Computed values

Co2Fe3Mn3Ni4 (P4/mmm) was studied in r²SCAN, where its ε_misfit for the best simple lattice match to MgAl2O4(001) without symmetry breaking equals 0.80 %.